{"compound": "Ge3Si13", "space_group": "Pmm2", "system": "Bi substituting for Ge (site 3 of 3), 8.33% Bi", "method": "r2SCAN", "lattice parameter a [Å]": 3.896, "lattice parameter b [Å]": 7.793, "cell parameter along the c axis [Å]": 10.94, "mean dopant-site bond length (CN = 4) [Å]": 2.635, "relative change in mean atomic volume [%]": 0.856}
{"compound": "Ge2SeTe", "space_group": "R3m", "method": "r2SCAN+rVV10", "lattice parameter a [Å]": 4.051, "cell parameter along the c axis [Å]": 21.08}
{"compound": "Ba2RuZnN", "space_group": "P4/mmm", "system": "fluorine-for-nitrogen substitution (F_{N}), 1 in 6", "method": "r2SCAN", "lattice parameter a [Å]": 5.730, "cell parameter along the c axis [Å]": 3.873, "mean dopant-site bond length (CN = 2) [Å]": 2.215, "relative change in mean atomic volume [%]": 1.073}
{"compound": "Sr5Ga2Al3Sn", "space_group": "P-6m2", "method": "r2SCAN", "lattice parameter a [Å]": 5.763, "cell parameter along the c axis [Å]": 10.72}
{"compound": "HfIr2Zn", "space_group": "Fm-3m", "method": "r2SCAN", "lattice parameter a [Å]": 6.270, "ρ [g/cc]": 16.93, "mean nearest-neighbour distance [Å]": 2.715, "shortest interatomic contact [Å]": 2.715}
{"compound": "Hf2TiSe3Te3", "space_group": "P3m1", "system": "antimony-for-tellurium substitution (Sb_{Te}) (site 1 of 3), 1 in 12", "method": "r2SCAN+D3(BJ)", "lattice parameter a [Å]": 3.770, "cell parameter along the c axis [Å]": 19.53, "mean dopant-site bond length (CN = 3) [Å]": 2.922, "relative change in mean atomic volume [%]": -0.578}
{"compound": "TiCoNiZn", "space_group": "I-4m2", "method": "r2SCAN", "lattice parameter a [Å]": 3.888, "cell parameter along the c axis [Å]": 6.377}
{"compound": "Ba3P2O8", "space_group": "R-3m", "system": "Sc substituting for Ba (6-fold site), 16.7% Sc", "method": "HSE06", "lattice parameter a [Å]": 5.549, "cell parameter along the c axis [Å]": 20.87, "relative change in mean atomic volume [%]": -3.239}
{"compound": "Si", "space_group": "Ia-3", "system": "vanadium at a substitutional site, 1 in 64", "method": "r2SCAN", "lattice parameter a [Å]": 6.639, "mean dopant-site bond length (CN = 4) [Å]": 2.481, "relative change in mean atomic volume [%]": -0.325}
{"compound": "MgZn2O3", "space_group": "C2221", "system": "Al substituting for Mg, 1 in 8", "method": "r2SCAN", "lattice parameter a [Å]": 4.537, "lattice parameter b [Å]": 13.69, "cell parameter along the c axis [Å]": 4.561, "mean dopant-site bond length (CN = 4) [Å]": 1.791, "relative change in mean atomic volume [%]": -0.012}
{"compound": "Cd3MgS4", "space_group": "Cm", "method": "PBEsol", "lattice parameter a [Å]": 7.092, "lattice parameter b [Å]": 4.097, "cell parameter along the c axis [Å]": 13.55, "ρ [g/cc]": 4.196, "mean nearest-neighbour distance [Å]": 2.494, "mean Mg–neighbor distance (4 nearest neighbors) [Å]": 2.464}
{"compound": "FeCo2Al4", "space_group": "I4/mmm", "method": "PBEsol", "lattice parameter a [Å]": 5.619, "cell parameter along the c axis [Å]": 5.636}